crystal  space group  functional  result
Os2Al  I4/mmm  r2SCAN meta-GGA  formation energy -0.15 eV/atom
orthorhombic La4I9Br3  Pmm2, orthorhombic  r2SCAN+rVV10  magnetization M 0.00 μ_B/atom